* a free-standing (-111) film of 6 cation layers cut from monoclinic (P21/c) ZrO2, bare, doped with 2 Y for Zr and 1 O vacancy per 44 Å² cell, dopants in the outermost cation layer: LDA on r2SCAN+rVV10 geometries (remark: not checked against measurements) energy to dissolve bixbyite Y₂O₃ in the host and precipitate monoclinic ZrO₂ -0.357 eV per Y, Δ(E_vac,near − E_vac,far) on doping (faces near to and far from the dopants) -1.01 eV
* unsupported (101) nanosheet comprising 6 cationic layers of t-Hf₀.₅Zr₀.₅O₂ (P42/nmc), indexed on a 3.6 × 3.6 × 5.2 Å cell, Hf and Zr in alternate planes, bare, doped with 2 Y for Hf and 1 O vacancy per 45 Å² cell, dopants in the outermost cation layer: one-shot HSE06 on r2SCAN+rVV10 orbitals and geometries (remark: not checked against measurements; the doped film is only metastable) energy to dissolve bixbyite Y₂O₃ in the host and precipitate monoclinic HfO₂ -0.869 eV per Y